At the HSE06-D3(BJ)//r2SCAN+rVV10 level, the reaction PH3(g) → PH2* + H* (dissociative adsorption) at the two atoms of one dimer (bare Si and bare Si) on clean Si(001)-2×1, calculated in a cell of four dimers (1.18 nm² cell) (remark: not checked against measurements) shows an adsorption energy before reaction (negative if bound) of -1.42 eV and an energy change on going from the separated reactants to the product of -2.43 eV.
According to ωB97M-V//r2SCAN+rVV10 with a CCSD(T) cluster correction, the reaction O-AlMe2* + NH3 → O-AlMe(NH2)* + CH4 (co-reactant's ligand exchange; following O-H* + AlMe3 → O-AlMe2* + CH4; the grafted Al is bonded to one O and one OH of the surface) on hydroxylated (101) surface of α-cristobalite SiO2, 4.9 OH nm⁻², all single silanols (in-plane supercell area 1.63 nm²) (remark: not checked against measurements) has an adsorption energy before reaction (negative if bound) of -0.98 eV and a product-complex energy relative to the separated reactants (products adsorbed, not yet desorbed) of -0.53 eV.
According to r2SCAN+rVV10, the etch step *Hf + *OH + HCl(g) → *Hf-Cl + H2O(g) (HCl turning OH into H2O; once the site has reacted with 1 HCl) on clean amorphous HfO2 surface (1.19 nm² slab cell) (remark: not checked against measurements; one patch of a glass that a learned potential made) has an adsorption energy before reaction (negative if bound) of -0.48 eV, a reaction energy ΔE = E(separated products) − E(separated reactants) of 0.16 eV, a final-state energy before desorption, relative to the separated reactants of -0.26 eV and an energy of the desorbed gaseous product relative to its adsorbed state of 0.42 eV.
At the HSE06-D3(BJ)//r2SCAN+rVV10 with a ωB97M-V cluster correction level, the reaction Si2H6(g) → SiH3* + SiH3* (dissociative adsorption) at the two atoms of one dimer (bare Si and bare Si) on otherwise H-covered Si(001)-2×1, with one Ge atom in the nearest like top site that isn't bonded to the site (2.36 nm² cell) (remark: not checked against measurements) shows an adsorption energy before reaction (negative if bound) of -0.52 eV and an energy change on going from the separated reactants to the product of -2.79 eV.
According to r2SCAN+rVV10, the etch step (*Si)3CH + HCl(g) → (*Si)2CH2 + *SiCl (HCl breaking the C-Si back bond) on 4H-SiC(000-1) surface with each topmost C atom terminated by one H atom (A_cell = 0.98 nm²) (remark: not checked against measurements; on the hexagonally stacked one of this polytype's two terraces) has a reactant adsorption energy (negative if bound) of -0.16 eV.